DFT results

Sr2Pd4P3 (I-4m2) / PBEsol (remark: without LO-TO splitting) / highest optical phonon frequency at Γ 357 cm^-1
InGa3Se3S (Pm) / PET-OMat-S+D3(BJ) (machine-learned potential) (remark: without LO-TO splitting) / highest optical phonon frequency at Γ 302 cm^-1